Computed values

PBEsol on HSE06 geometries gives Mo incorporated on the Hf sublattice (MoHf) in monoclinic HfO2 (P21/c, #14) (q = -3, S = 1/2, approximately C1 symmetry) (remark: this charge is never the stable one) a sum of Hf atomic spin populations of -0.04 electrons, a sum of Mo atomic spin populations of 0.86 electrons and a sum of O atomic spin populations of 0.17 electrons.